[DFT-r2SCAN] cubic ordered W0.5Mo0.5Mn2 [F-43m]: energy of formation = 0.14 eV/atom
[r²SCAN+rVV10] orthorhombic Se4SrY3 [Cmmm]: energy of formation = -2.10 eV/atom